At the HSE06 hybrid DFT level, Ga on Al's site next to interstitial N in wurtzite AlN in P63mc (charge +2, spin 1/2, about C1 symmetry, nucleus: Al with 4 N at 1.83 to 1.95 Å, 2.79 Å from the atom with the most spin) (remark: the isotropic part lacks core polarization) shows a ²⁷Al Fermi contact coupling A_iso of 45.1 MHz and a ²⁷Al dipolar hyperfine coupling b (A∥ = a_iso + 2b) of 8.65 MHz.

According to HSE06 hybrid DFT, gallium on the aluminum site next to gallium on the aluminum site in alpha-alumina (charge -1, spin 1/2, about C1 symmetry, nucleus: Al with 6 O at 1.80 to 1.99 Å, 3.72 Å from the atom with the most spin) (remark: this charge is never the stable one; the isotropic part lacks core polarization) has a ²⁷Al Fermi contact coupling A_iso of 13.4 MHz and a ²⁷Al dipolar hyperfine coupling b (A∥ = a_iso + 2b) of 0.57 MHz.